DFT results

Within r2SCAN+rVV10, the reaction C11H19O2* + H2O → Hthd + OH* at a full inhibitor layer of 2,2,6,6-tetramethyl-3,5-heptanedione (enol) (bound by Hthd + OH* → C11H19O2* + H2O; 1.7 per nm²) on non-crystalline HfO2 with 6.7 surface OH groups per square nanometer (surface cell area 1.19 nm²) (remark: this method missed its lab check on layers' densities and losses; crowded by its periodic images; one patch of a glass that a learned potential made) is found to have an activation barrier (from the adsorbed state) of 1.85 eV and a transition-state energy (relative to the separated reactants) of 0.69 eV.

The reaction C6H9* + H2O → BuCCH + OH* at a full inhibitor layer of 1-hexyne (bound by BuCCH → C6H9* + ½ H2; 6.3 per nm²) on bare (0001) face of ruthenium (1.57 nm² supercell, gas pressure 10 Pa) was studied in transition-state theory on rev-vdW-DF2//r2SCAN+rVV10 (remark: r2SCAN+rVV10 missed its lab check on layers' densities and losses; other bonds change too), where its Arrhenius activation energy of desorption of the gaseous product (250 °C) equals 1.58 eV and its log10 of the rate constant of desorption of the gaseous product in s⁻¹ (250 °C) equals 4.9.

Within transition-state theory on r2SCAN+rVV10, MoCl5 adsorbed on a full inhibitor layer of iodoethane (bound by EtI → C2H5* + I*; 1.7 per nm²) on TiN(100) (clean surface) (1.78 nm² supercell, gas pressure 10 Pa) (remark: not checked against measurements; its electronic state is in doubt; the inhibitors move aside, over an unknown barrier; with estimated vibrations) is found to have a log10 of the equilibrium fractional coverage by the intact molecule, ignoring reactions (400 °C) of 0.0.

The reaction N-H* + Hf(NMe2)4 → N-Hf(NMe2)3* + HNMe2 (Hf(NMe2)4 = tetrakis(dimethylamido)hafnium) at a full inhibitor layer of phenol (bound by phenol → C6H5O* + H*; 1.7 per nm²) on amorphous Si3N4 with surface densities of 4.3 NH2 and 4.3 NH per nm² (1.16 nm² supercell, gas pressure 10 Pa) was studied in transition-state theory on r2SCAN+rVV10 (remark: not checked against measurements; its edge-sharing tetrahedra may be unusually reactive; one patch of a glass that a learned potential made; the slab has a lower form; with estimated vibrations), where its Arrhenius activation energy of the reaction from the adsorbed state (250 °C) equals 0.76 eV, its log10 of the prefactor of the reaction from the adsorbed state in s⁻¹ (250 °C) equals 10.5, its log10 of the rate constant of the reaction from the adsorbed state in s⁻¹ (250 °C) equals 3.2, its log10 of the reverse rate constant in s⁻¹ (250 °C) equals 10.7 and its log10 of the reaction probability per collision (250 °C) equals -6.1.

Within transition-state theory on optB88-vdW//r2SCAN+rVV10, the reaction SiH3(NSi2H6) → SiH3* + NSi2H6* at a full inhibitor layer of butanethiol (bound by BuSH → C4H9S* + ½ H2; 6.1 per nm²), less one molecule per cell, on bare (111) face of copper (1.48 nm² supercell, gas pressure 10 Pa) (remark: not checked against measurements; from a constrained structure, not a true saddle; the inhibitors move aside, over an unknown barrier; with estimated vibrations) is found to have a log10 of the rate constant of the reaction from the adsorbed state in s⁻¹ (250 °C) of -16.5.

The reaction SiH3(NiPr2) → SiH2(NiPr2)* + H* (SiH3(NiPr2) = (diisopropylamino)silane) at a full inhibitor layer of butanethiol (bound by BuSH → C4H9S* + ½ H2; 6.1 per nm²), less one molecule per cell, on bare (110) face of tungsten (surface cell area 1.48 nm²) was studied in optB88-vdW//r2SCAN+rVV10 (remark: not checked against measurements; the reference layer relaxed to a lower form), where its reaction energy (from the separated reactants to the adsorbed products) equals 0.17 eV.

Within transition-state theory on rev-vdW-DF2//r2SCAN+rVV10, H2O adsorbed on a full inhibitor layer of trimethoxy(phenyl)silane (bound by SiPh(OMe)3 + H* → SiC8H11O2* + CH4O; 2.1 per nm²) on non-crystalline SiO2 with 4.1 surface OH groups per square nanometer (surface cell area 1.45 nm²) (remark: r2SCAN+rVV10 missed its lab check on layers' densities and losses; one patch of a glass that a learned potential made; the slab has a lower form) is found to have a Arrhenius activation energy of molecular desorption (250 °C) of 0.57 eV, a log10 of the rate constant of molecular desorption in s⁻¹ (150 °C) of 9.7, a log10 of the rate constant of molecular desorption in s⁻¹ (250 °C) of 11.0, a log10 of the rate constant of molecular desorption in s⁻¹ (350 °C) of 11.9 and a log10 of the rate constant of molecular desorption in s⁻¹ (450 °C) of 12.5.

Within rev-vdW-DF2//r2SCAN+rVV10, the reaction AlCl3 → AlCl* + Cl* + Cl* at a full inhibitor layer of (dimethylamino)trimethylsilane (bound by SiMe3(NMe2) → SiC5H14N* + ½ H2; 2.0 per nm²) on bare (110) face of molybdenum (surface cell area 1.54 nm²) (remark: not checked against measurements; the inhibitors move aside, over an unknown barrier) is found to have a reaction energy (from the separated reactants to the adsorbed products) of -2.50 eV.